Computed values

[r2SCAN+rVV10] SiSe (space group Fm-3m, No. 225): density = 4.452 g/cm³, mean distance to the nearest neighbour = 2.713 Å, lattice constant a = 5.426 Å, shortest distance from Si to another atom = 2.713 Å
[r2SCAN+D3(BJ)] AsSe (space group P6_3/mmc, No. 194), at 4.5 GPa: density = 5.353 g/cm³, mean distance to the nearest neighbour = 2.613 Å, shortest distance from As to another atom = 2.613 Å; vs lab value: AsSe (monoclinic, P21/c) at ambient pressure: density = 4.811 g/cm³
[r²SCAN] InTlBr6 (space group R-3): density = 5.381 g/cm³, mean distance to the nearest neighbour = 2.716 Å, lattice constant a = 6.777 Å, lattice constant c = 18.59 Å, mean distance from the Br site to its 2 nearest neighbours = 2.751 Å
[r²SCAN] HfMoW2Si4 (space group Pmmm, No. 47): density = 10.45 g/cm³, mean distance to the nearest neighbour = 2.543 Å, lattice constant a = 3.333 Å, lattice constant b = 4.609 Å, lattice constant c = 7.803 Å, mean distance from the Mo site to its 4 nearest neighbours = 2.498 Å
[HSE] K3Ag2AuAs2 (space group P1, No. 1): density = 4.963 g/cm³, mean distance to the nearest neighbour = 2.883 Å, lattice constant a = 6.078 Å, lattice constant b = 7.921 Å, lattice constant c = 9.935 Å
[r²SCAN] Sr12Ag2AlIn (space group Cmmm): density = 3.383 g/cm³, mean distance to the nearest neighbour = 3.578 Å, lattice constant a = 8.091 Å, lattice constant b = 21.12 Å, lattice constant c = 8.094 Å, mean distance from the Al site to its 8 nearest neighbours = 3.416 Å
[GGA-PBEsol] BaCuTiH6 (space group F-43m, No. 216): density = 3.894 g/cm³, mean distance to the nearest neighbour = 1.948 Å, lattice constant a = 7.575 Å, mean distance from the Ba site to its 12 nearest neighbours = 2.679 Å
[r²SCAN] Tl2CdTe2 (space group P2_1/m, No. 11): density = 6.985 g/cm³, mean distance to the nearest neighbour = 2.960 Å, lattice constant a = 7.205 Å, lattice constant b = 4.573 Å, lattice constant c = 11.40 Å, β of the conventional cell = 100.7 °